Computed values

crystal  case  method  remark  result
gas-phase dissociative electron attachment e⁻ + Si(GeH3)(NMe2)3 → Si(NMe2)3⁻ + GeH3  -  ωB97M-V//ωB97X-D3(BJ)  not checked against measurements  thermochemical threshold energy at 0 K 2.13 eV
the reaction AlH(CH3)2* → Al(CH3)2* + H* on Al/Ir-terminated IrAl(110) precovered with 7.8 Cl per nm²  1.02 nm² cell  harmonic transition-state theory on r2SCAN+rVV10//rev-vdW-DF2  the same calculation in rev-vdW-DF2 missed its lab check on clean surfaces' barriers; an adsorbed state may be short-lived; it may split as it lands; the saddle has no imaginary mode on a rigid slab; the layer rearranges into a higher form than its reference, and a lower one may exist; the saddle is mainly another motion than the bond's breaking  log10 of the forward rate constant in s⁻¹ (200 °C) 13.0; log10 of the forward rate constant in s⁻¹ (300 °C) 13.1; log10 of the forward rate constant in s⁻¹ (400 °C) 13.1
antiferrodistortive SrTiO₃  Tc(Ti), charge +1, spin 1, about C1 symmetry, nucleus: O with 1 Tc at 1.93 Å, 1 Ti at 2.04 Å and 2 Sr at 2.69 Å, 1.93 Å from the atom with the most spin  HSE  some of the distortion may be the host's own  isotropic ¹⁷O hyperfine coupling a -0.93 MHz; axial ¹⁷O hyperfine coupling b (A∥ = a + 2b) -6.28 MHz; quadrupole coupling eQVzz/h of ¹⁷O -2.46 MHz; field-gradient asymmetry η 0.82; net spin on the atom (in its Voronoi cell) 0.060 electrons; net p spin on the atom (in its PAW sphere) 0.035 electrons
the reaction CH3CH(CH3)OH* → CH3CH(CH2)OH* + H* on Pt(111)  -  harmonic transition-state theory on r2SCAN+rVV10//rev-vdW-DF2  the same calculation in rev-vdW-DF2 missed its lab check on barriers  log10 of the forward rate constant in s⁻¹ (200 °C) 5.7; log10 of the forward rate constant in s⁻¹ (300 °C) 6.9; log10 of the forward rate constant in s⁻¹ (400 °C) 7.7; log10 of the backward rate constant in s⁻¹ (300 °C, per site at unit coverages) 4.4; log10 of the reaction probability per collision from the gas (300 °C) -1.7